Simulation summary

| formula | symmetry | method | remark | Cs2PtF6–Cs2PtCl6 mixing energy (Fm-3m endmembers as reference) [meV/atom] |
|---|---|---|---|---|
| Cs2PtClF5 | I4mm | r2SCAN+SOC | doubtful: the cell and its end members may not have kept one structure | 18.31 |
| Cs2PtCl3F3 | Fmm2 | PET-MAD-S 1.6 (machine-learned potential) | doubtful: the cell and its end members may not have kept one structure | 29.38 |
| Cs2PtCl5F | I4mm | HSEsol | doubtful: it includes the strain energy of another functional's geometry | 14.67 |